Simulation summary

At the r2SCAN level, iron dissolved at low concentration in RhZr₆Te₂ [P6̄2m] (remark: it replaces Rh; with a chemical potential of -2.0 eV for the replaced atom) shows a heat of solution from its element of -0.25 eV.
According to DD-RSH-CAM, W in an interstitial position in C-type scandium oxide (remark: further charges may be stable) has a transition level above valence band (+6/+5) of 1.99 eV, a transition level below conduction band (+6/+5) of 5.29 eV, a transition level above valence band (+5/+4) of 2.31 eV, a transition level below conduction band (+5/+4) of 4.97 eV, a transition level above valence band (+4/+3) of 2.84 eV and a transition level below conduction band (+4/+3) of 4.45 eV.
According to r2SCAN with HSE06 band edges, N on O's site in normal spinel Mg2TiO4 [Fd-3m] (in the growth that favours it most) has a formation energy with Fermi level in mid gap of 2.53 eV.
According to HSE06, the (100) surface of ScLaF₆ [Fm3̄m] (F termination above LaScF₄, from the bulk band edges) has an electron affinity of 1.94 eV.
At the r2SCAN level, the (110) surface of Ga₂MgSc₂ [P4/mbm] (2 Mg termination above Sc) shows a work function of 3.60 eV.
According to r2SCAN, Ti₅Al₂N₃ [R3̄m] has an energy of formation of -1.42 eV/atom.
At the r2SCAN+rVV10 with HSE06 band edges level, Pd-site Cr in PdGeS₃ [C2/m] (remark: further charges may be stable) shows a zero phonon line (electron capture at charge +1) of 1.99 eV, a relaxation energy (electron capture at charge +1) of 0.46 eV, a mean phonon energy (electron capture at charge +1) of 25 meV, a lower bound on the Huang Rhys factor (electron capture at charge +1) of 18.8, a classical barrier to nonradiative capture (electron capture at charge +1) of 1.26 eV and an emission peak if radiative (electron capture at charge +1) of 1.52 eV.
At the r2SCAN with HSE06 band edges level, As vacancy in chalcopyrite Ga2AsP [I-42d] (in the growth that favours it most) (remark: further charges may be stable) shows a formation energy with Fermi level at valence band top (charge +3) of 1.87 eV, a formation energy with Fermi level at valence band top (charge +2) of 1.96 eV, a formation energy with Fermi level at valence band top (charge +1) of 1.91 eV, a formation energy with Fermi level at valence band top (charge 0) of 2.92 eV, a formation energy with Fermi level at valence band top (charge -1) of 3.79 eV and a formation energy with Fermi level at valence band top (charge -2) of 5.46 eV.
At the r2SCAN with HSE06 band edges level, Li in an interstitial position in PdSO₄ (palladium sulfate) [C2/c] (remark: further charges may be stable) shows a transition level above valence band (+1/0) of 1.90 eV and a transition level below conduction band (+1/0) of 1.25 eV.
According to r2SCAN with HSE06 band edges, Zr-site Sc in ZrP₂O₇ (zirconium pyrophosphate) [Pnnm] (remark: further charges may be stable; The perfect crystal gains by a distortion that a defect or a carrier set off in another calculation, so it is probably unstable at 0 K, and these numbers are for the undistorted form) has a unpaired electrons (charge 0) of 1 and a unpaired electrons (charge -1) of 0.00.
According to HSE06, a vacancy of O next to interstitial H in α-quartz SiO2 [P3221] has a net spin moment (charge +1) of 0 μB and a net spin moment (charge -1) of 0 μB.
According to r2SCAN, the (001) surface of PtNi [I4₁/amd] (PtNi termination above PtNi) has a moment within spheres of topmost atoms (Pt) of 0.43 μB and a moment within spheres of topmost atoms (Ni) of 1.02 μB.
According to r2SCAN with HSE06 band edges, F on O's site in BaSrMgSi2O7 [P21] (site 2a at 0.24 0.69 0.13, in the growth that favours it most) has a formation energy with Fermi level at valence band top (charge +1) of -3.11 eV and a formation energy with Fermi level at valence band top (charge -1) of 7.39 eV.
At the HSE06 level, the (001) surface of BaMn2O3 [Immm] (ending in Mn over O, from the bulk band edges) shows an ionization energy of 4.20 eV.
At the r2SCAN+rVV10 with HSE06 band edges level, an Al-on-Li antisite defect in chalcopyrite lithium aluminum telluride shows a transition level above valence band (-1/-2) of 3.04 eV and a transition level below conduction band (-1/-2) of 0.04 eV.
At the r2SCAN level, the (10-10) surface of BaPt3Au2 [P6/mmm] (ending in half a plane of BaPt over Au) shows a tensile surface stress averaged over directions of 1.3 N/m.
At the r2SCAN level, dilute Ge-site B in ZrGe₂ (zirconium digermanide) [Cmcm] (remark: with a chemical potential of -0.13 eV for the replaced atom) shows a heat of solution from its element of 0.70 eV.
At the r2SCAN level, Co/Sc site exchange in CoSc [Pm3̄m] (charge: 0) shows an energy to exchange two nearby atoms of 3.01 eV.
At the r2SCAN level, the (113) surface of Y2PdAl8 [P4/mmm] (ending in 2 Al over YAl) shows a tensile surface stress averaged over directions of 1.2 N/m.
According to r2SCAN+rVV10 with HSE06 band edges, S-site P in TiS₃ (titanium trisulfide) [P2₁/m] (2e site, x = 0.03, y = 0.25, z = 0.82, in the growth limit that most favours the defect) has a formation energy with Fermi level at valence band top (charge +3) of 1.49 eV, a formation energy with Fermi level at valence band top (charge +2) of 1.86 eV, a formation energy with Fermi level at valence band top (charge +1) of 1.79 eV, a formation energy with Fermi level at valence band top (charge 0) of 2.07 eV and a formation energy with Fermi level at valence band top (charge -1) of 2.59 eV.
According to r2SCAN with HSE06 band edges, interstitial O in Ag₂VO₆As [P1̄] has a zero phonon line (hole capture at charge -1) of 1.56 eV, a relaxation energy (hole capture at charge -1) of 0.91 eV, an emission peak if radiative (hole capture at charge -1) of 0.66 eV and an emission width at 300 K (hole capture at charge -1) of 0.52 eV.
According to r2SCAN with HSE06 band edges, a Na-site vacancy in Ba₄NaSb₃O₁₂ [Im3̄m] (at the chemical potential limit most favorable to the defect) (remark: further charges may be stable) has a formation energy with Fermi level in mid gap of 0.97 eV.
According to r2SCAN+rVV10, ilmenite-type SnTiO₃ has a theoretical least direct gap with spin-orbit coupling of 1.57 eV.
According to r2SCAN, the (101̄4) surface of AlTi₂N [R3̄m] (Ti termination above AlN) has a work function of 3.74 eV.
According to HSE06, the (201) surface of VAg₃Se₂S₂ [Cmm2] (2 S termination above V, from the bulk band edges) has an ionization energy of 6.04 eV.
At the r2SCAN level, a complex of O-site N and Ga-site Hf in β-gallium oxide shows a lowest energy found relative to the nearest pair (charge 0, 3.64 Å apart) of -0.01 eV.
At the r2SCAN with HSE06 band edges level, Co on Mg's site in Mg3HgS4 [Pmn21] (site 2a at 0 0.17 0) shows a unpaired electrons (charge +2) of 5, a unpaired electrons (charge +1) of 4, a unpaired electrons (charge 0) of 3 and a unpaired electrons (charge -1) of 2.
According to r2SCAN, a neutral Se-site vacancy in Cr₂CuSe₄ [Fd3̄m] (Se-rich) has a unrelaxed formation energy of 2.65 eV and a change of net moment of 0.9 μB.
According to DD-RSH-CAM, Cu in an interstitial position in rhombohedral barium titanate (remark: further charges may be stable) has a zero phonon line (hole capture at charge +1) of 3.90 eV, a relaxation energy (hole capture at charge +1) of 1.55 eV, an emission peak if radiative (hole capture at charge +1) of 2.35 eV and an emission width at 300 K (hole capture at charge +1) of 0.80 eV.
At the r2SCAN with HSE06 band edges level, Ta-site Ti in double perovskite TaScSr₂O₆ [P2₁/c] (remark: further charges may be stable) shows a unpaired electrons (charge +1) of 0.00, a unpaired electrons (charge 0) of 1, a unpaired electrons (charge -1) of 0.00 and a unpaired electrons (charge -2) of 1.
According to r2SCAN+rVV10 with HSE06 band edges, a Cd-site vacancy in C₁₂H₁₂CdCl₂N₂O₂ [P1̄] (remark: further charges may be stable) has a unpaired electrons (charge +2) of 0.00, a unpaired electrons (charge +1) of 1, a unpaired electrons (charge 0) of 0.00 and a unpaired electrons (charge -2) of 0.00.
At the r2SCAN+rVV10 level, the (0001) surface of 2H-tungsten ditelluride (Te termination above W) shows an outer atoms move out from slab middle (Te) of -0.01 Å.